Calculations on Sc6GaBi2 (P-62m) with r2SCAN yield a total spin magnetic moment with spin-orbit coupling of 5.88 μB per formula unit.
Calculations on hexagonal La6AuSn2 (P-62m) with r2SCAN yield a total spin magnetic moment with spin-orbit coupling of 3.20 μB per formula unit.
With r2SCAN, we obtain for tetragonal Zr3Ir (I-42m) a total spin magnetic moment with spin-orbit coupling of 0.21 μB per formula unit.
Calculations on tetragonal Ti5AlTe2 (I4/mcm) with r2SCAN yield a total spin magnetic moment with spin-orbit coupling of 1.04 μB per formula unit.
Calculations on tetragonal Pd12Au3Sb (P4/mmm) with r2SCAN yield a total spin magnetic moment with spin-orbit coupling of 1.29 μB per formula unit.
With r2SCAN, we obtain for monoclinic HfNi11P (C2/m) a total spin magnetic moment with spin-orbit coupling of 3.51 μB per formula unit.
Calculations on hexagonal TaTe2 (P-6m2) with r²SCAN+rVV10 yield a total spin magnetic moment with spin-orbit coupling of 0.55 μB per formula unit.
Calculations on WNi14Ga (P4/mmm) with r2SCAN yield a total spin magnetic moment with spin-orbit coupling of 6.03 μB per formula unit.
Calculations on orthorhombic Ba14SrPt (Amm2) with r2SCAN yield a total spin magnetic moment with spin-orbit coupling of 0.40 μB per formula unit.
Calculations on La3IrSb (Pnma) with r²SCAN+rVV10 yield a total spin magnetic moment with spin-orbit coupling of 0.41 μB per formula unit.
With r2SCAN, we obtain for Y5Pt2Ag (I4/mcm) a total spin magnetic moment with spin-orbit coupling of 0.48 μB per formula unit.
With r²SCAN+rVV10, we obtain for orthorhombic Ba3Rh4Sb4 (Immm) a total spin magnetic moment with spin-orbit coupling of 0.44 μB per formula unit.